Calculated properties

formula, functional, result
"amorphous Ti0.50(Si,Ge)0.50 contact to Si0.5Ge0.5 with B substituted for Ge at film site 24 (neighbours: 7 Ti, wide sample 6)", HSE06 + SOC, segregation energy from the bulk 0.27 eV; shift of the electron barrier -0.074 eV
"Se for Si in plane 5 (site 2, with 1 Ge and 3 Si as neighbours) at a contact of amorphous Ti0.50(Si,Ge)0.50 on Si0.5Ge0.5, sample 13", HSE06 + SOC, segregation energy from the bulk -0.62 eV; shift of the electron barrier -0.770 eV
"substitutional gallium impurity at the amorphous-Ti0.50Si0.50-on-Si contact (sample 7, atomic plane 2, Si site 3, first shell of 1 Ti and 4 Si)", HSE06 + SOC, segregation energy from the bulk -1.40 eV; shift of the electron barrier 0.240 eV
"Ga for Ge in plane 5 (site 3, with 1 Ge and 3 Si as neighbours) at a contact of amorphous Ti0.50(Si,Ge)0.50 on Si0.5Ge0.5, sample 4", "r²SCAN (VASP, relaxed, k points: 6)", segregation energy from the bulk -0.26 eV; shift of the electron barrier 0.701 eV; volume added by the dopant -1.63 Å³